DFT results

| Formula | Symmetry | System | Method | Result |
|---|---|---|---|---|
| TiMoCN | P-3m1 | - | HSE | calculated energy band gap 0.00 eV |
| wurtzite GeC | P6_3mc | - | GGA-PBEsol | bulk modulus B_0 186 GPa |
| Fe2CoNi2Ir7 | Cmmm | superlattice period 1 + 1 | GGA-PBEsol | mean atomic volume 12.7 Å^3/atom |
| NbVRu3Ge2 | R3m | superlattice period 1 + 1 | PET-OMat-S (machine-learned potential) | bulk modulus B_0 208 GPa |